First-principles data

Task: estimate the r2SCAN result for TiCo$_2$NiSi$_2$ (space group P2$_1$/m).
Answer: formation enthalpy -0.58 eV atom⁻¹

Task: estimate the HSE06 result for Mn2Fe2Co (space group Fmmm) (remark: doubtful: it includes the strain energy of another functional's geometry).
Answer: formation enthalpy 0.46 eV atom⁻¹

Task: estimate the PBEsol result for Zr12In2BiSb (space group Fm-3).
Answer: formation enthalpy -0.33 eV atom⁻¹

Task: estimate the r2SCAN+SOC result for LaYGa$_2$Al$_2$ (space group P$\bar{3}$m1) (remark: doubtful: it includes the strain energy of another functional's geometry).
Answer: formation enthalpy -0.68 eV atom⁻¹

Q: What does r2SCAN+SOC give for Y$_6$Sb$_5$Se (space group C2/m) (remark: doubtful: it includes the strain energy of another functional's geometry)?
A: The formation enthalpy is -1.54 eV atom⁻¹.

Task: estimate the SCAN+rVV10 result for ordered GaP$_{0.2}$As$_{0.8}$ (space group I$\bar{4}$m2) (remark: doubtful: it includes the strain energy of another functional's geometry).
Answer: formation enthalpy -0.37 eV atom⁻¹

Q: What does PET-MAD-S 1.6 (machine-learned potential) give for Ga2AlAs3 (space group P31m)?
A: The formation enthalpy is -0.49 eV atom⁻¹.

Q: What does r2SCAN give for Mg$_3$Au$_2$Ge$_4$ (space group C2/m) (remark: doubtful: it includes the strain energy of another functional's geometry)?
A: The formation enthalpy is -0.16 eV atom⁻¹.